DFT results

Q: What does r²SCAN give for huntite-type YAl$_3$(BO$_3$)$_4$ (at 600 K)?
A: The cubic forces at classical thermal displacements percent of harmonic is 16, the four phonon percent of heat carrying phonons scattering is 14 and the tunnelling percent of conductivity is 21.

Task: estimate the r2SCAN+U result for CoSnF$_6$ (space group R$\bar{3}$) (at 600 K).
Answer: cubic forces at classical thermal displacements percent of harmonic 27, four phonon percent of heat carrying phonons scattering 25 and tunnelling percent of conductivity 19

Task: estimate the r2SCAN+rVV10 result for Ba3Se2S (space group P-3m1) (at 300 K).
Answer: cubic forces at classical thermal displacements percent of harmonic 20, four phonon percent of heat carrying phonons scattering 10 and tunnelling percent of conductivity 2

Q: What does r²SCAN give for SrSnSiO5 (space group C2/c) (at 600 K)?
A: The cubic forces at classical thermal displacements percent of harmonic is 20, the four phonon percent of heat carrying phonons scattering is 21 and the tunnelling percent of conductivity is 35.

Q: What does r2SCAN+rVV10 give for AgSn$_2$As$_3$ (space group Cc) (at 300 K)?
A: The cubic forces at classical thermal displacements percent of harmonic is 20 and the four phonon percent of heat carrying phonons scattering is 23.

Task: estimate the r2SCAN+rVV10 result for defect chalcopyrite ZnIn$_2$Te$_4$ (at 300 K).
Answer: cubic forces at classical thermal displacements percent of harmonic 20, four phonon percent of heat carrying phonons scattering 10 and tunnelling percent of conductivity 1

Task: estimate the r²SCAN result for orthorhombic LiGaS$_2$ (at 600 K).
Answer: cubic forces at classical thermal displacements percent of harmonic 28, four phonon percent of heat carrying phonons scattering 19 and tunnelling percent of conductivity 4

Task: estimate the r2SCAN+rVV10 result for Ge$_2$Sb$_2$Se$_5$ (space group P$\bar{3}$m1) (at 300 K).
Answer: cubic forces at classical thermal displacements percent of harmonic 19, four phonon percent of heat carrying phonons scattering 10 and tunnelling percent of conductivity 12

Q: What does r²SCAN give for MgS (space group R3m) (at 300 K)?
A: The cubic forces at classical thermal displacements percent of harmonic is 21, the four phonon percent of heat carrying phonons scattering is 13 and the tunnelling percent of conductivity is 1.

Task: estimate the r²SCAN result for YScS$_3$ (space group Pnma) (at 300 K).
Answer: cubic forces at classical thermal displacements percent of harmonic 16, four phonon percent of heat carrying phonons scattering 9 and tunnelling percent of conductivity 14

Q: What does r²SCAN give for NaEr(PO$_4$)F (space group C2/m) (at 300 K)?
A: The cubic forces at classical thermal displacements percent of harmonic is 13, the four phonon percent of heat carrying phonons scattering is 22 and the tunnelling percent of conductivity is 20.

Task: estimate the r2SCAN+rVV10 result for CsPr$_2$Ag$_3$Te$_5$ (space group Cmcm) (at 300 K).
Answer: cubic forces at classical thermal displacements percent of harmonic 24, four phonon percent of heat carrying phonons scattering 11 and tunnelling percent of conductivity 23

Task: estimate the r²SCAN result for Sr$_5$Ga$_2$N$_4$ (space group Cmce) (at 600 K).
Answer: cubic forces at classical thermal displacements percent of harmonic 30, four phonon percent of heat carrying phonons scattering 17 and tunnelling percent of conductivity 20

Task: estimate the r²SCAN result for BeGeAs2 (space group I-42d) (at 600 K).
Answer: cubic forces at classical thermal displacements percent of harmonic 21, four phonon percent of heat carrying phonons scattering 13 and tunnelling percent of conductivity 1

Q: What does r²SCAN give for K$_2$Nd$_2$IrO$_7$ (space group R$\bar{3}$c) (at 300 K)?
A: The cubic forces at classical thermal displacements percent of harmonic is 16, the four phonon percent of heat carrying phonons scattering is 12 and the tunnelling percent of conductivity is 11.

Task: estimate the r²SCAN result for SrCu2GeSe4 (space group Ama2) (at 300 K).
Answer: cubic forces at classical thermal displacements percent of harmonic 21, four phonon percent of heat carrying phonons scattering 7 and tunnelling percent of conductivity 15

Q: What does r²SCAN give for pyrite-type PdN$_2$ (at 300 K)?
A: The cubic forces at classical thermal displacements percent of harmonic is 20, the four phonon percent of heat carrying phonons scattering is 10 and the tunnelling percent of conductivity is 2.

Q: What does r2SCAN+rVV10 give for PtSnSe$_4$ (space group P2/m) (at 300 K)?
A: The cubic forces at classical thermal displacements percent of harmonic is 15, the four phonon percent of heat carrying phonons scattering is 4 and the tunnelling percent of conductivity is 0.00.

Task: estimate the r2SCAN+rVV10 result for Cu(IO$_3$)$_2$·2H$_2$O (space group P2$_1$/c) (at 300 K).
Answer: cubic forces at classical thermal displacements percent of harmonic 19, four phonon percent of heat carrying phonons scattering 10 and tunnelling percent of conductivity 17

Task: estimate the r2SCAN+U result for VO$_2$(A) (space group P4/ncc) (at 300 K).
Answer: cubic forces at classical thermal displacements percent of harmonic 16 and four phonon percent of heat carrying phonons scattering 5

Q: What does r2SCAN+rVV10 give for AgMg2GaTe4 (space group I-42m) (at 300 K)?
A: The cubic forces at classical thermal displacements percent of harmonic is 22, the four phonon percent of heat carrying phonons scattering is 23 and the tunnelling percent of conductivity is 3.

Task: estimate the r²SCAN result for Al$_2$CS (space group I$\bar{4}$2d) (at 300 K).
Answer: cubic forces at classical thermal displacements percent of harmonic 14, four phonon percent of heat carrying phonons scattering 5 and tunnelling percent of conductivity 0.00

Q: What does r2SCAN+rVV10 give for Rb$_4$La$_3$YS$_8$ (space group R$\bar{3}$m) (at 300 K)?
A: The cubic forces at classical thermal displacements percent of harmonic is 19 and the four phonon percent of heat carrying phonons scattering is 7.

Task: estimate the r2SCAN+rVV10 result for spinel Dy$_2$CdS$_4$ (at 300 K).
Answer: cubic forces at classical thermal displacements percent of harmonic 20, four phonon percent of heat carrying phonons scattering 11 and tunnelling percent of conductivity 3

Task: estimate the r2SCAN+U result for MnNb$_4$O$_{12}$ (space group P1) (at 600 K).
Answer: cubic forces at classical thermal displacements percent of harmonic 20, four phonon percent of heat carrying phonons scattering 12 and tunnelling percent of conductivity 28

Task: estimate the r²SCAN result for CaBi2SnO8 (space group Cmmm) (at 600 K).
Answer: cubic forces at classical thermal displacements percent of harmonic 22, four phonon percent of heat carrying phonons scattering 15 and tunnelling percent of conductivity 8

Q: What does r²SCAN give for stannite CZGS (space group I-42m) (T/K = 300)?
A: The cubic forces at classical thermal displacements percent of harmonic is 21, the four phonon percent of heat carrying phonons scattering is 15 and the tunnelling percent of conductivity is 2.

Task: estimate the r²SCAN result for zircon-type ScPO$_4$ (space group I4$_1$/amd) (at 600 K).
Answer: cubic forces at classical thermal displacements percent of harmonic 18, four phonon percent of heat carrying phonons scattering 13 and tunnelling percent of conductivity 10

Task: estimate the r²SCAN result for Cu$_4$In$_3$AlSe$_8$ (space group P1) (at 300 K).
Answer: cubic forces at classical thermal displacements percent of harmonic 22, four phonon percent of heat carrying phonons scattering 16 and tunnelling percent of conductivity 3

Task: estimate the r²SCAN result for fluoborite (Mg$_3$(BO$_3$)F$_3$) (at 300 K).
Answer: cubic forces at classical thermal displacements percent of harmonic 15, four phonon percent of heat carrying phonons scattering 6 and tunnelling percent of conductivity 4

Q: What does r²SCAN give for LiLaTiO$_4$ (space group P4/nmm) (at 300 K)?
A: The cubic forces at classical thermal displacements percent of harmonic is 14, the four phonon percent of heat carrying phonons scattering is 9 and the tunnelling percent of conductivity is 12.

Q: What does r²SCAN give for orthorhombic Fe3B (space group Pnma) (at 300 K)?
A: The cubic forces at classical thermal displacements percent of harmonic is 14, the four phonon percent of heat carrying phonons scattering is 7 and the tunnelling percent of conductivity is 2.